* Ti4VC5 (C2/m): DFT (r2SCAN) clean-limit λ<sub>L</sub> (r2SCAN, SOC-corrected where applicable) 58 nm, intrinsic coherence length ξ<sub>0</sub> (r²SCAN, SOC-corrected where applicable) 701 nm, λ<sub>ep</sub>⟨(ħω)²⟩ in r²SCAN, including any correction for spin–orbit coupling 1044 meV², electron-phonon-coupling-weighted log-average phonon energy 40.2 meV